Computed values

DFT (PBEsol) gives MnCuPt8 (P4/m) (remark: not the ground state) a mixing energy relative to CuPt$_4$ and MnPt$_4$ in the I4/m structure of -7.507 meV/atom, an isotropic Poisson ratio (VRH) of 0.364, a v$_L$ (polycrystal) of 4.304 km s⁻¹, a S-wave velocity of the polycrystalline material of 1.992 km s⁻¹ and a Debye temperature derived from elastic moduli of 273.7 K.